Task: estimate the AM05 result for CoPdB (space group No. 46).
Answer: electronic density of states near the Fermi level (within about 0.2 eV) 0.958 states/eV per atom, electron spin polarization in an energy window around EF -42.62 % and largest atomic spin magnetic moment 0.638 μB

Q: What does PW91 give for BaTiCO (space group No. 156)?
A: The calculated VBM–CBM gap is 1.29 eV.

Q: What does PET-OMat-S (machine-learned potential) give for ordered Hf0.5Ti0.5N (space group No. 187)?
A: The c44 is 86.46 GPa, the VRH Poisson's ratio is 0.277, the longitudinal wave velocity of the polycrystalline aggregate is 6.477 km/s, the polycrystalline transverse sound velocity is 3.596 km/s and the elastic-constant Debye temperature TD is 541.0 K.

Q: What does PET-OMat-S (machine-learned potential) give for Ti2Ta2Co5Ni (space group No. 99)?
A: The bulk modulus B0 is 179 GPa.

Q: What does rSCAN give for LiPtF6 (space group R-3) (+1.5% biaxial strain in the (0001) plane)?
A: The calculated VBM–CBM gap is 0.00 eV.

Task: estimate the EAM (force field) result for TiMo (space group No. 221).
Answer: bulk modulus B0 178 GPa

Q: What does SevenNet-0 (machine-learned potential) give for Zr2TiN3 (space group P21/m)?
A: The cell volume per atom is 11.5 Å³/atom.

Q: What does DFT-PBE give for Ba2PbHf3O9 (space group No. 123) (pressure: 5 GPa)?
A: The cell volume per atom is 14.3 Å³/atom.